1. barium zinc gallium germanide Ba2Zn4Ga3Ge (C222), neutral antisite germanium on the gallium sublattice (5-fold site), supercell size: 30 atoms: DFT (PBEsol) DOS near EF (about ±0.4 eV) 0.407 states/eV per atom